r²SCAN run on ZnMoN₂ in No. 186 finished: total magnetic moment per atom = 0.0 μB per atom